DFT results

HSE06 gives the complex formed by an oxygen monovacancy and a germanium-for-aluminum substitution in alpha-alumina [R-3c] (net spin 0 μB at charge +3 and 1 μB at charge +2, in a metastable form at charge +2) (remark: one charge is never the lowest (negative U); the pair isn't bound at some charges; such barriers missed their lab check, and real ones can be far lower) a Marcus capture barrier (electron capture at charge +3) of 2.10 eV, a classical capture barrier from the configuration-coordinate curves (hole capture at charge +2) of 0.25 eV and a Marcus capture barrier (hole capture at charge +2) of 0.23 eV.

DD-r2SCAN gives the complex formed by a carbon-for-silicon substitution and a carbon-for-silicon substitution in beta-silicon nitride (net spin 1 μB at charge +1 and 0 μB at charge 0, in a metastable form at charge 0) (remark: the pair isn't bound at some charges; such barriers missed their lab check, and real ones can be far lower) a Marcus capture barrier (hole capture at charge 0) of 0.22 eV.

DD-r2SCAN gives the complex formed by hydrogen in an interstitial position and a sulfur-for-arsenic substitution in gallium arsenide (net spin 0 μB at charge +2 and 1 μB at charge +1, in a metastable form at charge +1) (remark: one charge is never the lowest (negative U); the pair isn't bound at some charges; such barriers missed their lab check, and real ones can be far lower) a Marcus capture barrier (electron capture at charge +2) of 0.01 eV, a classical capture barrier from the configuration-coordinate curves (hole capture at charge +1) of 0.16 eV and a Marcus capture barrier (hole capture at charge +1) of 0.17 eV.

DD-r2SCAN gives a fluorine interstitial in fluorite calcium fluoride (net spin 1 μB at charge 0 and 0 μB at charge -1) (remark: such barriers missed their lab check, and real ones can be far lower) a Marcus capture barrier (hole capture at charge -1) of 0.31 eV.

DD-r2SCAN gives Al on Ga's site next to Li on Zn's site in InGaZnO4 [P2/m] (with its cations ordered, net spin 1 μB at charge 0 and 0 μB at charge -1) (remark: the pair isn't bound at some charges; from an extrapolated curve; such barriers missed their lab check, and real ones can be far lower) a Marcus capture barrier (electron capture at charge 0) of 0.59 eV, a classical capture barrier from the configuration-coordinate curves (hole capture at charge -1) of 0.00 eV and a Marcus capture barrier (hole capture at charge -1) of 0.00 eV.

HSE06 predicts that F on O's site next to Mg on Si's site in α-quartz SiO2 [P3221] (net spin 1 μB at charge 0 and 0 μB at charge -1) (remark: other motions may carry the capture; the carrier changes its orbital on the way; such barriers missed their lab check, and real ones can be far lower) has a Marcus capture barrier (hole capture at charge -1) of 0.09 eV.

DD-r2SCAN gives Au on Si's site next to interstitial Cr in diamond cubic Si [Fd-3m] (net spin 3 μB at charge 0 and 4 μB at charge -1) (remark: such barriers missed their lab check, and real ones can be far lower) a Marcus capture barrier (electron capture at charge 0) of 0.00 eV and a Marcus capture barrier (hole capture at charge -1) of 2.33 eV.

r2SCAN gives a nitrogen-for-oxygen substitution in A-lanthanum oxide (net spin 0 μB at charge +5 and 1 μB at charge +4) (remark: an unsure charge correction; such barriers missed their lab check, and real ones can be far lower) a Marcus capture barrier (electron capture at charge +5) of 1.55 eV.

HSE06 predicts that a gold-for-titanium substitution in rutile titanium dioxide [P42/mnm] (net spin 0 μB at charge -1 and 1 μB at charge -2) (remark: depends on the cell's size; a lower state was found; such barriers missed their lab check, and real ones can be far lower) has a Marcus capture barrier (electron capture at charge -1) of 0.00 eV.

HSE06 predicts that a nitrogen substitutional in cubic diamond (carbon) (net spin 0 μB at charge +1 and 1 μB at charge 0) (remark: other motions may carry the capture; the carrier changes its orbital on the way; such barriers missed their lab check, and real ones can be far lower) has a Marcus capture barrier (electron capture at charge +1) of 0.05 eV and a Marcus capture barrier (hole capture at charge 0) of 0.84 eV.

DD-r2SCAN predicts that a strontium-for-aluminum substitution in aluminum nitride (net spin 1 μB at charge 0 and 0 μB at charge -1) (remark: such barriers missed their lab check, and real ones can be far lower) has a Marcus capture barrier (hole capture at charge -1) of 0.25 eV.

DD-r2SCAN gives interstitial Si in 3C-SiC [F-43m] (net spin 1 μB at charge +3 and 2 μB at charge +2) (remark: the spin is unsure; depends on the cell's size; such barriers missed their lab check, and real ones can be far lower) a Marcus capture barrier (electron capture at charge +3) of 0.47 eV.

r2SCAN gives Na on Ga's site in beta-Ga2O3 [C2/m] (on the Ga site with 6 O neighbours at a mean 2.00 Å, net spin 1 μB at charge -1 and 0 μB at charge -2) (remark: the host also self-traps holes; such barriers missed their lab check, and real ones can be far lower) a Marcus capture barrier (hole capture at charge -2) of 0.03 eV.

HSE06 predicts that Ca on Ga's site next to Cd on Ga's site in wurtzite GaN [P63mc] (net spin 1 μB at charge +1 and 0 μB at charge 0) (remark: the spin is unsure; may be a broken-symmetry spin state; from an extrapolated curve; such barriers missed their lab check, and real ones can be far lower) has a Marcus capture barrier (hole capture at charge 0) of 0.06 eV.

HISS predicts that the complex formed by hydrogen in an interstitial position and a calcium-for-hafnium substitution in m-hafnium oxide (net spin 1 μB at charge 0 and 0 μB at charge -1) (remark: one charge is never the lowest (negative U); from an extrapolated curve; such barriers missed their lab check, and real ones can be far lower) has a Marcus capture barrier (electron capture at charge 0) of 2.48 eV.

DD-r2SCAN predicts that the complex formed by a zinc monovacancy and a copper-for-zinc substitution in zinc oxide (net spin 4 μB at charge +1 and 3 μB at charge 0) (remark: the spin is unsure; a lower electronic state was found; the carrier changes its orbital on the way; such barriers missed their lab check, and real ones can be far lower) has a Marcus capture barrier (electron capture at charge +1) of 0.76 eV and a Marcus capture barrier (hole capture at charge 0) of 0.00 eV.

DD-r2SCAN predicts that the complex formed by a germanium monovacancy and a carbon-for-silicon substitution in zinc-blende SiGe (an ordered alloy, net spin 0 μB at charge 0 and 1 μB at charge -1) (remark: the same atoms are lower as another defect; the spin is unsure; may be a broken-symmetry spin state; other motions may carry the capture; the carrier changes its orbital on the way; such barriers missed their lab check, and real ones can be far lower) has a Marcus capture barrier (electron capture at charge 0) of 0.15 eV.

DD-r2SCAN gives a cobalt-for-boron substitution in boron nitride [F-43m] (net spin 2 μB at charge 0 and 3 μB at charge -1) (remark: such barriers missed their lab check, and real ones can be far lower) a Marcus capture barrier (hole capture at charge -1) of 1.46 eV.

HSE06 predicts that As on Ge's site next to a vacancy of Ge in diamond-cubic Ge [Fd-3m] (net spin 1 μB at charge 0 and 0 μB at charge -1) (remark: the spin is unsure; depends on the cell's size; such barriers missed their lab check, and real ones can be far lower) has a Marcus capture barrier (hole capture at charge -1) of 0.01 eV.

HISS predicts that a palladium-for-zirconium substitution in monoclinic zirconia [P21/c] (net spin 0 μB at charge -2 and 1 μB at charge -3) (remark: the host also self-traps holes; such barriers missed their lab check, and real ones can be far lower) has a Marcus capture barrier (hole capture at charge -3) of 1.87 eV.